{"compound": "BiInS3", "space_group": "P21/m", "system": "S on In's site", "method": "r²SCAN+rVV10 with HSE06 band edges", "zero phonon line (hole capture at charge -1) [eV]": 1.05, "relaxation energy (hole capture at charge -1) [eV]": 0.51, "mean phonon energy (hole capture at charge -1) [meV]": 15, "lower bound on the Huang Rhys factor (hole capture at charge -1)": 33.5, "classical barrier to nonradiative capture (hole capture at charge -1) [eV]": 0.14, "emission peak if radiative (hole capture at charge -1) [eV]": 0.54}
{"compound": "delta′-strontium metasilicate", "system": "native Sr interstitial (Srᵢ)", "method": "r²SCAN with HSE06 band edges", "remark": "further charges may be stable", "zero phonon line (hole capture at charge +1) [eV]": 4.88, "relaxation energy (hole capture at charge +1) [eV]": 0.95, "emission peak if radiative (hole capture at charge +1) [eV]": 3.93, "emission width at 300 K (hole capture at charge +1) [eV]": 0.60}
{"compound": "BaGe₄Rh₂S₆", "space_group": "#61", "system": "substitutional O impurity at the S site (O_S), site 8c at 0.01 0.11 0.96", "method": "r²SCAN with HSE06 band edges", "zero phonon line (hole capture at charge -2) [eV]": 1.22, "relaxation energy (hole capture at charge -2) [eV]": 0.49, "mean phonon energy (hole capture at charge -2) [meV]": 27, "classical barrier to nonradiative capture (hole capture at charge -2) [eV]": 0.27, "emission peak if radiative (hole capture at charge -2) [eV]": 0.73, "emission width at 300 K (hole capture at charge -2) [eV]": 0.39}
{"compound": "orthorhombic zinc silicon nitride", "system": "Zn vacancy (V_Zn)", "method": "r²SCAN with HSE06 band edges", "remark": "further charges may be stable", "zero phonon line (electron capture at charge -1) [eV]": 3.07, "relaxation energy (electron capture at charge -1) [eV]": 0.68, "mean phonon energy (electron capture at charge -1) [meV]": 84, "lower bound on the Huang Rhys factor (electron capture at charge -1)": 8.0, "classical barrier to nonradiative capture (electron capture at charge -1) [eV]": 2.12, "emission peak if radiative (electron capture at charge -1) [eV]": 2.39}